Computed values

Q: What does TASK on r2SCAN geometries give for InGaZnO4 (R3m) with Hf on 11.1% of the Zn sites (1.4×10²¹ cm⁻³) (crystal with Ga and Zn in separate layers, periodic array of neutral dopants, at the undoped r2SCAN lattice, no spin-orbit coupling) (remark: not checked against measurements)?
A: The centre of the Hf d level in the conduction band measured from the top of the valence band is 6.20 eV, the E_bottom(Hf d level in CB) − EV is 5.99 eV, the upper edge of the hafnium d resonance in the conduction band with respect to the valence-band maximum is 6.61 eV, the fractional occupancy f of the Hf d resonance in the conduction band is 0.0 % and the weight on the Hf site of the Hf d level in the CB is 49 %.

Q: What does rev-vdW-DF2 give for the Langmuir–Hinshelwood step RuOF4* + AlH2* → RuOF3* + AlH2F* on Ru(0001) (remark: this method puts whole depositions too far uphill)?
A: The reaction energy relative to isolated adsorbed species, without coadsorbate interactions is -2.25 eV.

Task: estimate the RPBE on r2SCAN+rVV10 geometries result for a shorted capacitor of wurtzite Al0.67Sc0.33N (0001) between Ta-ended TaN(111) electrodes (8 cation planes thick, ordered alloy with zigzag chains of the rarer cation, rock-salt TaN strained to fit the film, abrupt single-domain model) (remark: not checked against measurements; the electrode is strained by up to 5.4%; a band edge is near the Fermi level in r2SCAN+rVV10, so carriers may spill into the film).
Answer: out-of-plane electric field Ez inside the film (negative if antiparallel to P) -3.9 MV/cm

Task: estimate the HSE06 on r2SCAN+rVV10 geometries result for h-BN-like Al0.67Sc0.33N with 12.5% Lu substitution on the cation sublattice, layers constrained to be planar (stress-free, one quasi-random Al26Sc16Lu6N48 cell) (remark: not checked against measurements).
Answer: energy relative to the wurtzite phase 72.7 meV per formula unit

Q: What does scalar-relativistic MP2 give for an isolated neutral Ni–Nb atom pair (lowest electronic state found, head-on collision, by centre-of-mass energy) (remark: not checked against measurements; far from CCSD(T), as second order isn't enough)?
A: The distance of closest approach at 1 eV is 1.547 angstrom, the distance of closest approach at 3 eV is 1.490 angstrom, the distance of closest approach at 10 eV is 1.377 angstrom and the distance of closest approach at 30 eV is 1.224 angstrom.

Task: estimate the r2SCAN + T-matrix and Boltzmann transport result for Ge replacing Be in wurtzite BeO (P63mc, no. 186) (charge +2, no free-carrier scattering, 1e20 defects/cm³, averaged over directions) (remark: this method missed its lab check on dopants that give free carriers; the defect's scattering is probably a little low).
Answer: relative lowering of the 300 K lattice thermal conductivity 58 % and additional thermal resistivity at 300 K 3.9 m K/kW

Task: estimate the r²SCAN result for Ru replacing Zr in m-ZrO2 (net spin 3 μB at charge +1 and 2 μB at charge 0).
Answer: mass-weighted atomic displacement between the relaxed +1 and 0 charge states 1.39 amu^½ Å and largest atomic displacement between the +1 and 0 charge states 0.14 angstrom

Q: What does transition-state theory on r2SCAN+rVV10 give for the reaction OH* + aniline → NHPh* + H2O on Si0.5Ge0.5(100), with OH on each dimer's Si and H on its Ge, on alternate sides of the row (1.22 nm² cell, gas at 10 Pa) (remark: this method missed its lab check on sticking probabilities; one random arrangement of the alloy; with estimated vibrations)?
A: The log10(r_net / s⁻¹) per site at 150 °C, competing reactions neglected is -11.6, the log10(r_net / s⁻¹) per site at 250 °C, competing reactions neglected is -9.7, the log10(r_net / s⁻¹) per site at 350 °C, competing reactions neglected is -8.3 and the log10(r_net / s⁻¹) per site at 450 °C, competing reactions neglected is -7.3.

Task: estimate the rev-vdW-DF2 with HSE06 band edges result for Ga replacing Al in monoclinic InAl7N8 (Cm, no. 8) (an ordered alloy, on the 2a site with 4 N neighbours at a mean 1.91 Å, with the pure elements as reservoirs) (remark: not checked against measurements).
Answer: formation energy with the Fermi level at midgap 1.92 eV and equilibrium charge state for a mid-gap Fermi level 0.00 e

Task: estimate the rev-vdW-DF2//r2SCAN+rVV10 result for the reaction HfCp2Me2 → Hf(C5H5)Me2* + C5H5* (HfCp2Me2 = bis(cyclopentadienyl)dimethylhafnium) on bare C54-TiSi2(001) (1.57 nm² cell) (remark: not checked against measurements; other bonds change too; the slab has a lower form).
Answer: adsorbed-product state energy with respect to the isolated reactants -2.47 eV

Q: What does transition-state theory on rev-vdW-DF2//r2SCAN+rVV10 (no better than guessing on published processes) give for the initial uptake of TaCl5 after the inhibitor (dimethylamino)trimethylsilane (100 Pa; a layer with a one-molecule gap in each cell wherever it stays) on bare W(110) as against amorphous SiO2 with 4.1 × 10¹⁴ OH/cm² (precursor at 10 Pa) (remark: this method missed its lab check on sticking probabilities; first steps on ideal surfaces, not a film's selectivity; one patch of a glass that a learned potential made; the slab has a lower form; this approach missed its lab check on selectivity; uptake on W(110) may be too high)?
A: The lg of the substrate-to-substrate uptake rate ratio, W(110) divided by SiO2, T = 250 °C is 6.1.

Task: estimate the r²SCAN result for a Zn atom (neighbours O at 1.91, 1.97 and 1.99 Å; H at 1.79 Å; nearest metal In at 2.94 Å; 1.79 Å from the defect) at an O vacancy holding two H (charge +1; as two H on metals; the missing O was bonded to 3 In and 1 Zn; nearest metals In at 2.0 Å, Zn at 2.1 Å, In at 2.3 Å, In at 2.5 Å and Zn at 3.6 Å) in amorphous In-Ga-Zn oxide (In:Ga:Zn = 2:1:2) (remark: a learned potential made the glass; the structure isn't a minimum in HSE06; this form is never the stable one in HSE06).
Answer: spin-up minus spin-down s-electron count in the atomic PAW sphere 0.000 electrons, atomic p spin population (PAW sphere) 0.005 electrons and d-orbital spin population in the atom's PAW sphere 0.007 electrons